Within r2SCAN meta-GGA, a (010)-oriented slab of W$_5$Ag (about 14 Å thick ({100} on the underlying cubic axes)) is found to have a work function of 4.38 eV.
Within HSE06 hybrid DFT, MgZnSe2 (Pmn21) is found to have a lattice parameter along the a axis of 4.113 angstrom, a lattice constant b of 8.261 angstrom, a c of 5.825 angstrom, a theoretical density of 4.155 g/cm^3, a mean nearest-neighbor separation of 2.494 angstrom and a shortest interatomic contact of 2.472 angstrom.
Within PET-MAD-S 1.6 (machine-learned potential), SrMgCu$_2$Ga$_2$ (P-3m1) is found to have a bulk modulus K of 63 GPa.
Zr2CoNiSi2 (Pmc21) was studied in MS-PBEl (remark: doubtful: it includes the strain energy of another functional's geometry), where its enthalpy of mixing ΔH$_{mix}$ from the Pnma end members ZrCoSi and ZrNiSi equals 8.541 meV per atom.
The (010) surface of LaYS3 (P21/m) (11.9 Å film) was studied in r²SCAN+SOC, where its CBM depth below vacuum equals 3.68 eV.
Hf substituting for vanadium (Hf$_\text{V}$) in CoVO$_4$ (C2/m) (1 in 6) was studied in MS-B86bl (remark: doubtful: it includes the strain energy of another functional's geometry), where its substitution energy equals -1.36 eV.
Within r2SCAN meta-GGA, the (10-10) surface of Sr2Pt3Zn6 (P-62m) (13.3 Å film) is found to have a surface energy per unit area of 0.96 J/m2.
Within DFT (PBEsol), a (100)-oriented Mg$_5$Se$_4$Te surface (I-4m2) (4.3 Å film) is found to have a surface energy per unit area of 0.40 J/m2.
Within PBEsol+DMFT, VCuAl (I4mm) is found to have a max. long-lived d moment (PM state) of 0.358 μ_B and a highest instantaneous on-site magnetic moment of the d electrons of 1.946 μ_B.
Ba$_2$Sr$_2$Ir$_2$O$_9$ (P-3m1) was studied in DFT-LDA (remark: doubtful: it includes the strain energy of another functional's geometry), where its formation energy equals -2.27 eV per atom.
Within PET-MAD-S 1.6 (machine-learned potential), a (10-10)-oriented Rh$_2$Pt$_7$ surface (P-31m) (12.4 Å film) is found to have a surface energy per unit area of 2.17 J/m2.
Within PET-OMat-S (machine-learned potential), Ru$_5$Ni$_5$IrCo (Imm2) is found to have a bulk modulus K of 242 GPa.
Within DFT (PBEsol), the (10-10) surface of KRhTe2 (P-3m1) (17.7 Å film) is found to have an ionization potential of 3.91 eV.
Sc$_2$PAs (R-3m) was studied in r2SCAN meta-GGA, where its DOS near E$_F$ (about ±0.2 eV) equals 0.111 states/eV per atom.
Within optPBE-vdW, a (010)-oriented MgHg$_4$Te$_5$ surface (R3m) (9.2 Å film) (remark: doubtful: it includes the strain energy of another functional's geometry) is found to have a surface energy per unit area of 0.24 J/m2.
Within HSE06 hybrid DFT, Zr substituting for Sn (Zr$_\text{Sn}$) in Sn$_6$SiO$_8$ (I-4m2) (1 in 12) (remark: doubtful) is found to have a calculated largest gap near E$_F$ of 0.794 eV and a net spin magnetization integrated over the cell of 0.000 μ_B.
Ti$_3$In (Fm-3m) was studied in r2SCAN meta-GGA, where its lattice parameter along the a axis equals 6.638 angstrom.
Within PET-OMat-S (machine-learned potential), IrPdSi2 (P21/m) is found to have a lowest zone-center optical phonon frequency (negative if imaginary) of 82.59 cm^-1.
CaPtSi (Pnma) was studied in r²SCAN+SOC, where its calculated band gap E$_g$ equals 0.00 eV.
TaIr$_5$ (Cmmm) was studied in r2SCAN meta-GGA, where its lattice parameter along the a axis equals 3.883 angstrom, its lattice constant b equals 11.64 angstrom, its c equals 3.891 angstrom, its theoretical density equals 21.56 g/cm^3, its mean nearest-neighbor separation equals 2.710 angstrom and its shortest interatomic contact equals 2.708 angstrom.
A neutral Ni vacancy defect (Vac$_\text{Ni}$) (next to 6 Mn, 4 Ni and 2 Pt) in Mn$_5$PtNi$_6$ (Pmmm) (24-atom cell, from the pure elements) was studied in DFT (PBEsol), where its E$_f$ equals 1.63 eV.
Within HSE06 hybrid DFT, CsNaTlSb (R3m) is found to have an atomic volume of 40.5 Å^3/atom.
P substituting for C (next to 3 Mo and 3 Nb) in Nb2Mo2AlC3 (P63/mmc) (16.7% P) was studied in MS-B86bl, where its DOS near E$_F$ (about ±0.4 eV) equals 0.523 states/eV per atom.
A neutral Ga vacancy defect (Vac$_\text{Ga}$) (4-fold site) in Sc$_4$Ga$_5$Al (P4/m) (30-atom cell, from the pure elements) was studied in DFT (PBEsol), where its E$_f$ equals 1.97 eV.
Y2Ga3Al3 (R-3m) was studied in MACE-MPA-0 (machine-learned potential), where its atomic volume equals 19.5 Å^3/atom.
Within rVV10, CoO$_8$Cl$_2$ (R-3) (remark: doubtful: differences from other cells or methods may come from unequal k-meshes, smearings or other settings) is found to have a CBM effective mass of 9.26 m_0.
Within r2SCAN meta-GGA, the (10-10) surface of TaNiGa (P-62m) (16.3 Å film) is found to have a work function of 4.29 eV.
a (10-10)-oriented CmCl$_3$ surface (P6$_3$/m) (6.4 Å film) was studied in HSE12, where its ionization potential equals 8.84 eV.
Within HSE06 hybrid DFT, VPO4F (C2/c) (remark: doubtful) is found to have a calculated largest gap near E$_F$ of 2.866 eV.
Within BLYP, a (010)-oriented Zr$_2$NiCu surface (P2$_1$/m) (4.1 Å film) is found to have a work function of 3.15 eV.
Within HSE06 hybrid DFT, a (11-20)-oriented Cd$_2$Zn$_3$S$_2$Se$_3$ surface (R3m) (4.0 Å film) is found to have a CBM depth below vacuum of 3.28 eV.
In substituting for Sn (In$_\text{Sn}$) in SnZnCrSe$_4$ (Imma) (1 in 4) was studied in DFT (PBEsol), where its DOS near E$_F$ (about ±0.4 eV) equals 0.256 states/eV per atom, its spin polarisation in the vicinity of the Fermi level equals 13.58 %, its net spin magnetization integrated over the cell equals 10.34 μ_B and its maximum spin magnetic moment on a single atom equals 2.691 μ_B.